Simulation summary

compound & case & theory & min. d(Ti–W), adsorbate Ti to surface W [Å] & min. d(F–W), adsorbate F to surface W [Å] & largest Ti-F bond length change upon adsorption [Å] \\
\hline
TiF4 adsorbed on the clean W(110) surface & non-dissociative adsorption, θ = 0.88 nm⁻² & r2SCAN+rVV10 & 2.63 & 2.08 & 0.231 \\